* intermetallic Sc3Co2Sn (space group P4/mmm): LDA electronic density of states near the Fermi level (within about 0.4 eV) 0.629 states/eV per atom, maximum local spin moment 0.000 μ_B